Simulation summary

[harmonic transition-state theory on RPBE//rev-vdW-DF2] Rh(111) surface step CH3CH2I(a) → CH3CHI(a) + H(a) (1.9 MeCp/nm² preadsorbed), simulation cell of 1.57 nm² in the surface plane (remark: only an estimate, as no saddle converged; further bonds break past the saddle; the reactant is unbound in this method, so this means little): log10(kf/s⁻¹) at 200 °C = 2.4, log10(kf/s⁻¹) at 300 °C = 4.1, log10(kf/s⁻¹) at 400 °C = 5.3
[harmonic transition-state theory on RPBE//rev-vdW-DF2] cleavage of AlHCl* into AlCl* + H* on a D0₂₃ ZrAl3(110) slab terminated by Al: log10(kf/s⁻¹) at 200 °C = 11.0, log10(kf/s⁻¹) at 300 °C = 11.5, log10(kf/s⁻¹) at 400 °C = 11.8, log10 of the reverse reaction rate per site in s⁻¹ at unit coverages and 300 °C = 11.8
[harmonic transition-state theory on r²SCAN+rVV10//rev-vdW-DF2] bond cleavage in H2O* yielding OH* and H* on the (110) facet of Mo after preadsorption of 2.3 C5H4Et per nm², simulation cell of 1.75 nm² in the surface plane (remark: the same calculation in rev-vdW-DF2 missed its lab check on clean surfaces' barriers): log10(kf/s⁻¹) at 200 °C = 12.2, log10(kf/s⁻¹) at 300 °C = 12.4, log10(kf/s⁻¹) at 400 °C = 12.5, log10 of the reverse reaction rate per site in s⁻¹ at unit coverages and 300 °C = -2.9
[harmonic transition-state theory on optB88-vdW//rev-vdW-DF2] the reaction SiCl4* → SiCl3* + Cl* on Si-terminated PtSi(011) (axes b < a < c) precovered with 5.7 Cl per nm², 1.58 nm² cell (remark: the same calculation in rev-vdW-DF2 missed its lab check on clean surfaces' barriers; the surface itself rearranges; the barrier may be too high, as the path starts above the reactants' lowest state; the saddle has no imaginary mode on a rigid slab; the layer rearranges into a higher form than its reference, and a lower one may exist; may be too fast, as any rise to the separated fragments isn't counted): log10(kf/s⁻¹) at 200 °C = -10.5, log10(kf/s⁻¹) at 300 °C = -6.6, log10(kf/s⁻¹) at 400 °C = -3.9
[harmonic transition-state theory on optB88-vdW//rev-vdW-DF2] reaction HfCp2(NH)* → HfCp(NH)* + (Cp)* on Hf/N-terminated HfN(100) (remark: the same calculation in rev-vdW-DF2 missed its lab check on barriers; an adsorbate's ring lies on the surface, and has nearly left its metal): log10(kf/s⁻¹) at 200 °C = 11.1, log10(kf/s⁻¹) at 300 °C = 11.5, log10(kf/s⁻¹) at 400 °C = 11.8
[harmonic transition-state theory on r²SCAN+rVV10//rev-vdW-DF2] the reaction AlI3* → AlI2* + I* on Al-terminated Al3Ta(110) precovered with 8.6 Cl per nm², 1.4 nm² cell (remark: the same calculation in rev-vdW-DF2 missed its lab check on clean surfaces' barriers; the surface itself rearranges; the layer rearranges into a lower form than its reference; the layer has a lower arrangement that the search missed; counts from the reactant's rearranged layer; may include a further rebuilding of the surface; may be too fast, as any rise to the separated fragments isn't counted): log10(kf/s⁻¹) at 200 °C = -2.6, log10(kf/s⁻¹) at 300 °C = 0.0, log10(kf/s⁻¹) at 400 °C = 1.9
[harmonic transition-state theory on rev-vdW-DF2] the reaction TiBr4* → TiBr3* + Br* on Al-terminated Al3Ti(110) precovered with 17.1 Al per nm², 1.4 nm² cell (remark: this method missed its lab check on clean surfaces' barriers; DFT didn't follow the whole path; may be too fast, as any rise to the separated fragments isn't counted): log10(kf/s⁻¹) at 200 °C = 11.9, log10(kf/s⁻¹) at 300 °C = 11.9, log10(kf/s⁻¹) at 400 °C = 12.0, log10 of the reactive uptake coefficient per gas-surface collision at T = 300 °C = 0.0
[harmonic transition-state theory on optB88-vdW//rev-vdW-DF2] CH3CH2I* → CH2CH2I* + H*, Ru(0001), 1.9 chd nm⁻² precoverage, 1.59 nm² cell, chd: 1,3-cyclohexadiene (remark: the same calculation in rev-vdW-DF2 missed its lab check on clean surfaces' barriers; only an estimate, as no saddle converged; may be too fast, as any rise to the separated fragments isn't counted; a reactant or product has no intact minimum; further bonds break past the saddle): log10(kf/s⁻¹) at 200 °C = 1.5, log10(kf/s⁻¹) at 300 °C = 3.3, log10(kf/s⁻¹) at 400 °C = 4.7
[harmonic transition-state theory on RPBE//rev-vdW-DF2] dissociation of adsorbed Mo(CO)6 into adsorbed Mo(CO)5 and CO on the Si-terminated (112) surface of tetragonal MoSi2 carrying 4.8 I atoms per nm², simulation cell of 1.65 nm² in the surface plane (remark: may be too fast, as any rise to the separated fragments isn't counted; the reactant is unbound in this method, so this means little): log10(kf/s⁻¹) at 200 °C = -3.9, log10(kf/s⁻¹) at 300 °C = -1.1, log10(kf/s⁻¹) at 400 °C = 0.9
[harmonic transition-state theory on r²SCAN+rVV10//rev-vdW-DF2] reaction Rh(CH2CHCH2)(CO)2* → Rh(CH2CHCH2)(CO)* + CO* on Si-terminated MnP-type RhSi(011) (axes b < a < c) precovered with 12.6 H per nm², simulation cell of 1.58 nm² in the surface plane (remark: the same calculation in rev-vdW-DF2 missed its lab check on clean surfaces' barriers; the layer rearranges into a higher form than its reference, and a lower one may exist; the surface itself rearranges; no saddle was found on the path; may be too fast, as any rise to the separated fragments isn't counted): log10(kf/s⁻¹) at 200 °C = -0.3, log10(kf/s⁻¹) at 300 °C = 2.2, log10(kf/s⁻¹) at 400 °C = 3.9
[harmonic transition-state theory on rev-vdW-DF2] reaction Ni(iPr-amd)2* → Ni(CH3CH(CH2)NC(CH3)NCH(CH3)CH3)(iPr-amd)* + H* on Al/Ni-terminated NiAl(110) precovered with 21.9 Ni per nm², 1.64 nm² cell, iPr-amd: N,N'-diisopropylacetamidinate (remark: this method missed its lab check on clean surfaces' barriers; the barrier may be far too high, as the path may not begin at the reactant's lowest pose; the surface itself rearranges; the program warned about an electronic state; may be too fast, as any rise to the separated fragments isn't counted): log10(kf/s⁻¹) at 200 °C = 1.3, log10(kf/s⁻¹) at 300 °C = 3.3, log10(kf/s⁻¹) at 400 °C = 4.7
[harmonic transition-state theory on optB88-vdW//rev-vdW-DF2] surface reaction HF(ads) → F(ads) + H(ads) on Co/Si-terminated CoSi2(110) (remark: the same calculation in rev-vdW-DF2 missed its lab check on barriers): log10(kf/s⁻¹) at 200 °C = 8.5, log10(kf/s⁻¹) at 300 °C = 9.0, log10(kf/s⁻¹) at 400 °C = 9.3, log10 of the reverse reaction rate per site in s⁻¹ at unit coverages and 300 °C = -0.9, log10 of the reactive uptake coefficient per gas-surface collision at T = 300 °C = -2.9
[harmonic transition-state theory on RPBE//rev-vdW-DF2] dissociation of adsorbed CCCH2CHC(O)O into adsorbed CCCH2CC(O)O and H on Ir(100): log10(kf/s⁻¹) at 200 °C = 11.2, log10(kf/s⁻¹) at 300 °C = 11.7, log10(kf/s⁻¹) at 400 °C = 12.1, log10 of the reverse reaction rate per site in s⁻¹ at unit coverages and 300 °C = 6.6
[harmonic transition-state theory on r²SCAN+rVV10//rev-vdW-DF2] the reaction Ti(CH3CH(CH3)O)4* → Ti(CH3CH(CH3)O)3* + CH3CH(CH3)O* on Si-terminated C54-TiSi2(111) precovered with 13.2 H per nm², 1.82 nm² cell (remark: the same calculation in rev-vdW-DF2 missed its lab check on clean surfaces' barriers; the surface itself rearranges; the layer has a lower arrangement that the search missed; the saddle has no imaginary mode on a rigid slab; the search may have missed a lower arrangement of the layer; may include a further rebuilding of the surface; may be too fast, as any rise to the separated fragments isn't counted): log10(kf/s⁻¹) at 200 °C = -2.0, log10(kf/s⁻¹) at 300 °C = 0.7, log10(kf/s⁻¹) at 400 °C = 2.6
[harmonic transition-state theory on optB88-vdW//rev-vdW-DF2] SiH3SiH* + SiH3* formation from SiH3SiHSiH3* on the (210) plane of HfSi with a terminating Si layer (unit cell edges b < c < a) (remark: the same calculation in rev-vdW-DF2 missed its lab check on barriers): log10(kf/s⁻¹) at 200 °C = 7.3, log10(kf/s⁻¹) at 300 °C = 8.3, log10(kf/s⁻¹) at 400 °C = 8.9
[harmonic transition-state theory on optB88-vdW//rev-vdW-DF2] the reaction SiH3N(C(CH3)(NCH(CH3)2))(CH(CH3)2)* → iPr-amd* + SiH3* on Cu(111), iPr-amd: N,N'-diisopropylacetamidinate (remark: the same calculation in rev-vdW-DF2 missed its lab check on barriers; a lower, chelated state may have been missed): log10(kf/s⁻¹) at 200 °C = 7.3, log10(kf/s⁻¹) at 300 °C = 8.3, log10(kf/s⁻¹) at 400 °C = 8.9